a free-standing (010) film of 4 cation layers cut from antipolar orthorhombic (Pbca) ZrO2, indexed on a 10.1 × 5.3 × 5.1 Å cell, bare by r²SCAN+rVV10 (remark: not checked against measurements) → average surface M–O_2c bond length 1.96 Å, mean QTAIM charge of surface O with 2 nearest-neighbour cations -1.22 e, average surface M–O_3c bond length 2.10 Å, mean QTAIM charge of surface O with 3 nearest-neighbour cations -1.34 e, average surface M–O_4c bond length 2.26 Å, mean QTAIM charge of surface O with 4 nearest-neighbour cations -1.38 e
a free-standing (101) film of 8 cation layers cut from polar orthorhombic (Pca21) HfO2, polar axis c, bare by r²SCAN+rVV10 (remark: not checked against measurements; it may have no barrier to the lower form; only metastable) → average bond length of 2-fold coordinated O at the positive polar surface 2.00 Å, average Bader charge on O atoms bonded to 2 cations at the positively polarized surface -1.26 e, average bond length of 3-fold coordinated O at the positive polar surface 2.13 Å, average Bader charge on O atoms bonded to 3 cations at the positively polarized surface -1.32 e
6-cation-layer rutile (P42/mnm) GeO2(100) slab in vacuum, without adsorbed species by r²SCAN+rVV10 (remark: not checked against measurements) → average surface M–O_2c bond length 1.81 Å, mean QTAIM charge of surface O with 2 nearest-neighbour cations -1.17 e, average surface M–O_3c bond length 1.93 Å, mean QTAIM charge of surface O with 3 nearest-neighbour cations -1.27 e
slab model of the orthorhombic Pca21 Hf0.5Zr0.5O2 (111) surface (free-standing, 5 cation layers), polar axis c, Hf and Zr in alternate planes, at +1.5% biaxial strain, with 1 × (OH⁻ added on the positive face and H⁺ added on the negative face) per 47 Å² cell by r²SCAN+rVV10 (remark: not checked against measurements) → average bond length of 2-fold coordinated O at the positive polar surface 2.06 Å, average Bader charge on O atoms bonded to 2 cations at the positively polarized surface -1.30 e, average bond length of 3-fold coordinated O at the positive polar surface 2.18 Å, average Bader charge on O atoms bonded to 3 cations at the positively polarized surface -1.32 e, average bond length of 4-fold coordinated O at the positive polar surface 2.21 Å, average Bader charge on O atoms bonded to 4 cations at the positively polarized surface -1.35 e